Simulation summary

Task: estimate the r2SCAN result for the (130) face of GaTa₃N in No. 63.
Answer: adsorption energy of whole H2O in r2SCAN -0.80 eV

Task: estimate the r2SCAN result for the (110) face of Co₃MoTi₄ in No. 123.
Answer: adsorption energy of whole H2O in r2SCAN -0.90 eV

Task: estimate the r2SCAN result for the (001) surface of Nb2GeB2 in Pmmn.
Answer: adsorption energy of whole H2O in r2SCAN -0.12 eV

Task: estimate the r2SCAN result for the (0001) surface of Ga3Ti8N6 in P-6m2.
Answer: adsorption energy of whole H2O in r2SCAN -0.43 eV

Q: What does r2SCAN give for the (001) surface of Ta3Sn2B4 in Immm?
A: The adsorption energy of whole H2O in r2SCAN is -0.09 eV.

Q: What does r2SCAN give for the (001) surface of TaW8Pt in P4/nmm?
A: The adsorption energy of whole H2O in r2SCAN is -0.57 eV.

Q: What does r2SCAN give for the (010) face of WV₃O₈ in No. 65?
A: The adsorption energy of whole H2O in r2SCAN is -1.07 eV.

Task: estimate the r2SCAN result for the (0001) surface of Ta2AlC MAX phase in P63/mmc.
Answer: adsorption energy of whole H2O in r2SCAN -0.86 eV

Q: What does r2SCAN give for the (0001) surface of Zr4Pb3C2 in P3m1?
A: The adsorption energy of whole H2O in r2SCAN is -0.10 eV.

Task: estimate the r2SCAN result for the (001) face of Ge₁₂Sb in No. 12.
Answer: adsorption energy of whole H2O in r2SCAN -0.68 eV

Task: estimate the r2SCAN result for the (11-20) surface of Fe3Co2Al3 in R3m.
Answer: adsorption energy of whole H2O in r2SCAN -0.55 eV

Q: What does r2SCAN give for the (201) face of Ir₃Si in No. 127?
A: The adsorption energy of whole H2O in r2SCAN is -0.65 eV.

Q: What does r2SCAN give for the (0001) face of Al₄Ag₃Ta₄C₂ in No. 160?
A: The adsorption energy of whole H2O in r2SCAN is -0.29 eV.

Q: What does r2SCAN give for the (0001) surface of Ta3Al2C2 in R-3m?
A: The adsorption energy of whole H2O in r2SCAN is -0.88 eV.

Q: What does r2SCAN give for the (100) face of In₃Bi₂S₇ in No. 36?
A: The adsorption energy of whole H2O in r2SCAN is -0.69 eV.

Q: What does r2SCAN give for the (001) face of Cu₄₉Ni₂Ge₆ in No. 12?
A: The adsorption energy of whole H2O in r2SCAN is -0.47 eV.

Q: What does r2SCAN give for the (100) face of Pd₂RuCo₃ in No. 11?
A: The adsorption energy of whole H2O in r2SCAN is -0.72 eV.

Q: What does r2SCAN give for the (111) face of ZnPt₈OsNi₆ in No. 139?
A: The adsorption energy of whole H2O in r2SCAN is -0.61 eV.

Q: What does r2SCAN give for the (101) face of ZnPt₁₀OsNi₄ in No. 123?
A: The adsorption energy of whole H2O in r2SCAN is -0.67 eV.

Q: What does r2SCAN give for the (112̄1) face of RuB in No. 187?
A: The adsorption energy of whole H2O in r2SCAN is -0.88 eV.

Q: What does r2SCAN give for the (0001) face of Hf₉Si₈N₁₆ in No. 162?
A: The adsorption energy of whole H2O in r2SCAN is -0.22 eV.

Task: estimate the r2SCAN result for the (0001) face of In₃Hf₅N₃ in No. 160.
Answer: adsorption energy of whole H2O in r2SCAN -0.33 eV

Q: What does r2SCAN give for the (001) face of Tl₇Pd₁₇ in No. 123?
A: The adsorption energy of whole H2O in r2SCAN is -0.40 eV.

Task: estimate the r2SCAN result for the (112) face of AlZnPt₆ in No. 123.
Answer: adsorption energy of whole H2O in r2SCAN -0.57 eV